Computed values

We ran HSE06-D3(BJ)//r²SCAN+rVV10 on the reaction SbH3(g) → SbH2* + H* (dissociative adsorption) at two bonded surface atoms (bare Si and bare Si) on otherwise H-passivated Si(110) surface (1.25 nm² surface cell) (remark: r2SCAN+rVV10 missed its lab check on barriers) and found that its activation energy with respect to the adsorbed reactant is 0.16 eV, its ΔE‡ measured from the infinitely separated reactants is -0.52 eV and its backward reaction barrier is 2.40 eV.